Ti2Mo (I4/mmm); HSE (remark: doubtful: it includes the strain energy of another functional's geometry); enthalpy of formation -0.01 eV/atom